* cubic rocksalt (B1) Al0.83Sc0.17N with 16.7% yttrium substitution on the cation sublattice, cell and ions relaxed to zero stress, single Al32Sc8Y8N48 SQS cell: HSE06 on r2SCAN+rVV10 geometries (remark: the same calculation in r2SCAN+rVV10 missed its lab check) energy difference from the wurtzite phase, E − E_wurtzite 214.3 meV per formula unit
* rock salt AlN with compensating vacancies on 4.17% of the cation sites and compensating vacancies on 4.17% of the N sites, stress-free, Al46N46 cell: HSE06 on r2SCAN+rVV10 geometries (remark: the same calculation in r2SCAN+rVV10 missed its lab check) energy difference from the wurtzite phase, E − E_wurtzite 236.5 meV per formula unit
* cubic rocksalt (B1) Al0.75Sc0.25N with 16.7% gallium substitution on the cation sublattice, cell and ions relaxed to zero stress, single Al28Sc12Ga8N48 SQS cell: r2SCAN+rVV10 (remark: this method missed its lab check) energy difference from the wurtzite phase, E − E_wurtzite 241.1 meV per formula unit
* Al0.67Sc0.33N in the flat-layer P6_3/mmc-type hexagonal structure (planarity imposed), 2.08% of cation sites occupied by In, cell and ions relaxed to zero stress, single Al31Sc16InN48 SQS cell: PBEsol (remark: not checked against measurements) energy difference from the wurtzite phase, E − E_wurtzite 44.8 meV per formula unit
* nonpolar layered hexagonal Al0.67Sc0.33N with its layers held flat and titanium substituting for 2.08% of the cations and carbon for 2.08% of the anions, cell and ions relaxed to zero stress, single Al31Sc16TiCN47 SQS cell: PBEsol (remark: not checked against measurements) energy difference from the wurtzite phase, E − E_wurtzite 36.3 meV per formula unit
* rock salt GaN with Mg on 8.33% of the cation sites and Si on 8.33% of the cation sites, stress-free, one quasi-random Ga40Mg4Si4N48 cell: HSE06 on r2SCAN+rVV10 geometries (remark: the same calculation in r2SCAN+rVV10 missed its lab check) energy difference from the wurtzite phase, E − E_wurtzite 817.6 meV per formula unit
* rock-salt Al0.75Sc0.25N with 18.8% of the cations replaced by Mg and 6.25% of the N atoms removed for charge neutrality, cell and ions relaxed to zero stress, single Al27Sc12Mg9N45 SQS cell: HSE06 on r2SCAN+rVV10 geometries (remark: the same calculation in r2SCAN+rVV10 missed its lab check) energy difference from the wurtzite phase, E − E_wurtzite -9.5 meV per formula unit
* zinc and molybdenum co-doped zinc blende AlN, 6.25 at.% Zn and 2.08 at.% Mo on the cation sublattice, cell and ions relaxed to zero stress, single Al44Zn3MoN48 SQS cell: HSE06 on r2SCAN+rVV10 geometries (remark: not checked against measurements) energy difference from the wurtzite phase, E − E_wurtzite 33.3 meV per formula unit
* cubic rocksalt (B1) AlN with 45.8% scandium substitution on the cation sublattice, cell and ions relaxed to zero stress, single Al26Sc22N48 SQS cell: PBEsol (remark: the same calculation in r2SCAN+rVV10 missed its lab check) energy difference from the wurtzite phase, E − E_wurtzite -47.5 meV per formula unit
* Be-substituted Zn0.67Mg0.33O in the zinc blende structure, with a Be cation site fraction of 16.7%, cell and ions relaxed to zero stress, single Zn24Mg16Be8O48 SQS cell: r2SCAN (remark: not checked against measurements) energy difference from the wurtzite phase, E − E_wurtzite 26.8 meV per formula unit
* lithium and titanium co-doped zinc blende AlN, 4.17 at.% Li and 8.33 at.% Ti on the cation sublattice, cell and ions relaxed to zero stress, single Al42Ti4Li2N48 SQS cell: PBEsol (remark: not checked against measurements) energy difference from the wurtzite phase, E − E_wurtzite 77.4 meV per formula unit
* GaN in the zinc blende structure with zinc occupying 6.25% of the cation sites and compensating vacancies at 2.08% of the nitrogen sites, cell and ions relaxed to zero stress, single Ga45Zn3N47 SQS cell: HSE06 on r2SCAN+rVV10 geometries (remark: not checked against measurements) energy difference from the wurtzite phase, E − E_wurtzite 6.3 meV per formula unit
* Al0.67Sc0.33N in the flat-layer P6_3/mmc-type hexagonal structure (planarity imposed), 16.7% of cation sites occupied by Y, cell and ions relaxed to zero stress, single Al24Sc16Y8N48 SQS cell: LDA (remark: not checked against measurements) energy difference from the wurtzite phase, E − E_wurtzite 54.0 meV per formula unit
* lithium and zirconium co-doped zinc blende GaN, 2.08 at.% Li and 4.17 at.% Zr on the cation sublattice, cell and ions relaxed to zero stress, single Ga45Zr2LiN48 SQS cell: HSE06 on r2SCAN+rVV10 geometries (remark: not checked against measurements) energy difference from the wurtzite phase, E − E_wurtzite 30.5 meV per formula unit
* B-substituted GaN in the zinc blende structure, with a B cation site fraction of 4.17%, cell and ions relaxed to zero stress, single Ga46B2N48 SQS cell: HSE06 on r2SCAN+rVV10 geometries (remark: not checked against measurements) energy difference from the wurtzite phase, E − E_wurtzite 16.0 meV per formula unit
* zinc blende GaN with Dy on 25% of the cation sites, stress-free, one quasi-random Ga36Dy12N48 cell: r2SCAN (remark: not checked against measurements) energy difference from the wurtzite phase, E − E_wurtzite 73.3 meV per formula unit